Calculated properties

SrIn2Sn (No. 11) | DFT (r2SCAN) | CIELAB lightness L*: 81 | redness (a*): -1 | yellowness (b*): 1 | chroma in the CIE L*a*b* colour space: 2
Ni4Al3Si (No. 123) | DFT (r2SCAN) | CIELAB lightness L*: 72 | redness (a*): -3 | yellowness (b*): -5 | chroma in the CIE L*a*b* colour space: 6
SrMg2Au2In (No. 164) | DFT (r2SCAN) | CIELAB lightness L*: 85 | redness (a*): -3 | yellowness (b*): -3 | chroma in the CIE L*a*b* colour space: 4
BaMg9Au2 (No. 141) | DFT (r2SCAN) | CIELAB lightness L*: 87 | redness (a*): 2 | yellowness (b*): 0.00 | chroma in the CIE L*a*b* colour space: 2
Sc2Ni4ZnGa3 (No. 115) | DFT (r2SCAN) | CIELAB lightness L*: 76 | redness (a*): 2 | yellowness (b*): -2 | chroma in the CIE L*a*b* colour space: 3
CaPd3V4O12 (No. 148) | r2SCAN+U | CIELAB lightness L*: 58 | redness (a*): -2 | yellowness (b*): 1 | chroma in the CIE L*a*b* colour space: 3
La5MgCu4 (No. 123) | DFT (r2SCAN) | CIELAB lightness L*: 78 | redness (a*): 0.00 | yellowness (b*): -2 | chroma in the CIE L*a*b* colour space: 2
Zr4GeSb (P4/mcc) | DFT (r2SCAN) | CIELAB lightness L*: 76 | redness (a*): 1 | yellowness (b*): 4 | chroma in the CIE L*a*b* colour space: 4
LaNiAuSn2 (No. 129) | DFT (r2SCAN) | CIELAB lightness L*: 76 | redness (a*): -1 | yellowness (b*): 7 | chroma in the CIE L*a*b* colour space: 7
Sr3Au3Ge2 (Cmcm) | DFT (r2SCAN) | CIELAB lightness L*: 78 | redness (a*): -4 | yellowness (b*): 9 | chroma in the CIE L*a*b* colour space: 9
ZnGa2Al4 (No. 166) | DFT (r2SCAN) | CIELAB lightness L*: 96 | redness (a*): 0.00 | yellowness (b*): 0.00 | chroma in the CIE L*a*b* colour space: 0.00
CaAl6 (No. 125) | DFT (r2SCAN) | CIELAB lightness L*: 86 | redness (a*): -1 | yellowness (b*): -5 | chroma in the CIE L*a*b* colour space: 6
ZrRhB4 (Pbam) | DFT (r2SCAN) | CIELAB lightness L*: 75 | redness (a*): -1 | yellowness (b*): 3 | chroma in the CIE L*a*b* colour space: 3
Ca4PtAg2 (No. 166) | DFT (r2SCAN) | CIELAB lightness L*: 79 | redness (a*): 1 | yellowness (b*): 10 | chroma in the CIE L*a*b* colour space: 10
YTaB4 (No. 191) | DFT (r2SCAN) | CIELAB lightness L*: 77 | redness (a*): 1 | yellowness (b*): 3 | chroma in the CIE L*a*b* colour space: 3
Y2Ni4IrAs3 (No. 115) | DFT (r2SCAN) | CIELAB lightness L*: 76 | redness (a*): 0.00 | yellowness (b*): 3 | chroma in the CIE L*a*b* colour space: 3
Nb2Ru5GaSi2 (No. 127) | DFT (r2SCAN) | CIELAB lightness L*: 76 | redness (a*): 2 | yellowness (b*): -1 | chroma in the CIE L*a*b* colour space: 2
Na3N (Pnma) | DFT (r2SCAN) | CIELAB lightness L*: 60 | redness (a*): 0.00 | yellowness (b*): -6 | chroma in the CIE L*a*b* colour space: 6
Sr2GeAsP (No. 11) | r2SCAN+rVV10 | CIELAB lightness L*: 66 | redness (a*): 0.00 | yellowness (b*): 6 | chroma in the CIE L*a*b* colour space: 6
Ag5SF5 (No. 12) | DFT (r2SCAN) | CIELAB lightness L*: 64 | redness (a*): 0.00 | yellowness (b*): 42 | chroma in the CIE L*a*b* colour space: 42
Cu2TiAl (P63/mmc) | DFT (r2SCAN) | CIELAB lightness L*: 77 | redness (a*): -2 | yellowness (b*): 4 | chroma in the CIE L*a*b* colour space: 4
Mg2Pt3Ge (No. 194) | DFT (r2SCAN) | CIELAB lightness L*: 81 | redness (a*): -5 | yellowness (b*): 13 | chroma in the CIE L*a*b* colour space: 14
ScVB3 (No. 63) | DFT (r2SCAN) | CIELAB lightness L*: 75 | redness (a*): 2 | yellowness (b*): -1 | chroma in the CIE L*a*b* colour space: 2
CaNiSn3 (Cmmm) | DFT (r2SCAN) | CIELAB lightness L*: 77 | redness (a*): 0.00 | yellowness (b*): 0.00 | chroma in the CIE L*a*b* colour space: 0.00